Simulation summary

formula & symmetry & case & theory & work function [eV] \\
\hline
BaCu2Zn9 & #141 & (112) slab & r2SCAN & 3.63 \\